First-principles data

According to GGA-PBEsol, the calcium tin fluoride Ca₃SnF₂ (Cmcm, no. 63) (at a pressure of 2 GPa) (remark: doubtful) has an effective mass of electrons of 0.48 m₀.

According to vdW-DF2, the gallium telluride Ga₂Te₃ (I4₁md, no. 109) (lattice fixed to that of Al₂Te₃) has an effective mass of electrons of 0.38 m₀. Measurements on unstrained Ga2Te3 (α, cubic, F-43m) find an electron mass of 0.39 m_e.

At the r2SCAN+D3(BJ) level, SSeW (P6̄m2, no. 187) shows an effective mass of electrons of 0.42 m₀.

At the LDA level, Mg5PbSSe5 (R3) shows an effective mass of electrons of 0.29 m₀.

According to r²SCAN, LiNaS₄SbSc (P2/m, no. 10) has an effective mass of electrons of 0.82 m₀.

According to GGA-PBEsol, hexagonal Gd₂O₃ (+0.8% isotropic strain within the (112̄0) plane) (remark: doubtful) has an effective mass of electrons of 3.11 m₀.

According to GLLB-SC, the beryllium copper gallium selenide BeCuGaSe₃ (Cc, no. 9) (biaxially strained by +1% in the (001) plane, cell otherwise fixed) has an effective mass of electrons of 0.15 m₀.

According to GAM, AuGaGeSe₄ (I4̄, no. 82) has an effective mass of electrons of 0.11 m₀.

At the WC level, the rubidium strontium cadmium arsenide Rb₂SrCdAs₂ (P4̄m2, no. 115) shows an effective mass of electrons of 0.10 m₀.

According to r²SCAN, rhombohedral Lu6MoO12 (R-3) (-3% uniaxial strain along [0001], other dimensions held) (remark: doubtful) has an effective mass of electrons of 4.29 m₀.

At the r²SCAN level, the rubidium gold fluoride RbAuF₆ (R3̄, no. 148) (remark: doubtful) shows an effective mass of electrons of 5.03 m₀.

At the r2SCAN+D3(BJ) level, C₄H₄N₈ (P2₁/c, no. 14) shows an effective mass of electrons of 1.65 m₀.

According to SCAN, K₃O₄Sb (P4̄3n, no. 218) (-3% isotropic strain within the (001) plane) has an effective mass of electrons of 0.49 m₀.

At the LDA level, the barium indium oxide BaIn₂O₄ (R3̄m, no. 166) shows an effective mass of electrons of 0.35 m₀.

According to r²SCAN, KLiNb2S6 (R3) has an effective mass of electrons of 1.24 m₀.

At the r²SCAN level, the sodium magnesium hydride Na₂MgH₄ (I4/mmm, no. 139) (remark: doubtful) shows an effective mass of electrons of 0.59 m₀.